L12 Pt3Sn by rMS-RPBEl => DOS within ~0.4 eV of E_F 0.344 states/eV per atom
Sc3GaCN [P-3m1] by mBEEF => DOS within ~0.4 eV of E_F 0.523 states/eV per atom
Zr5Si4 [P63/mcm], neutral Zr vacancy (V_Zr) (7-fold site), calculated in a cell of 36 atoms by BEEF-vdW => DOS within ~0.4 eV of E_F 0.592 states/eV per atom
Gd2YZn6Al6 [Fmmm] by HSE06 hybrid DFT => DOS within ~0.4 eV of E_F 0.226 states/eV per atom, spin polarisation of the electronic states near the Fermi level -6.39 %, maximum local spin moment 7.167 μ_B, ΔH_mix relative to YZn2Al2 (I4/mmm) and GdZn2Al2 (I4/mmm) -0.056 meV/atom